DFT results

ωB97M-V/SMD//B3LYP-D4 gives the aqueous cleavage of the In-O bond of In(OH)2(H2O)-OGa(OH)2(H2O) (a cluster model of an oxide of In, Ga, Zn or Sn, such as IGZO or ITO) by HF2⁻ (3 further explicit waters, etchant at 1 mol/L, a path on which the metal first binds the new group) (remark: this method missed its lab check; includes the metal's uptake of water; the metal may hold too few waters; forms with a further bridge, which can be much lower, were left out) a product complex (PC) electronic energy relative to infinitely separated reactants of -124.9 kJ/mol.
PBEsol ΔSCF on r2SCAN+rVV10 geometries predicts that a surface Ni atom (bonded to 4 Si, and to Cl of the adsorbate; 0.1 Å above the adsorbate-free surface's top heavy atom) beside reacted PCl3 (split into Cl2P (on Ni and Si) and Cl (on Si)) on clean (010)-oriented NiSi surface (Pnma convention, b shorter than a and c) (θ = 0.89 nm⁻²) (remark: its lab check passed, but had no case like this; the thin slab distorts; the surface is metastable, as it has a lower form; its calibration, in a metal, may not carry over; other products may be lower) has a Ni 2p3/2 binding energy (referenced to the Fermi level, calibrated to one measured line) of 852.80 eV.
r2SCAN+rVV10 predicts that Mo(NtBu)2(NMe2)2 adsorbed on β-Si3N4(0001) with 6.0 F and 6.0 NH per nm² (intact molecule, surface coverage 0.67 nm^-2) has a total Bader charge summed over the adsorbate atoms, net of nuclear charge of 0.05 e and a ΔE_vac on adsorption of -0.06 eV.
PBEsol + transition-state theory with r2SCAN vibrations gives the Pd adatom on Pd-terminated Fe2P-type Pd2Si(10-11) (ideal cut, lowest-energy termination) (remark: the same calculation in r2SCAN missed its lab check on pure metals' adatoms; the vibrations may not be converged with the k-points; the crystal distorts easily, so it may depend on the cell; may be far off, as the crystal is nearly unstable; the path runs obliquely to this direction) a log10[Dd (cm²/s)] across [010] at T = 300 °C of -12.1.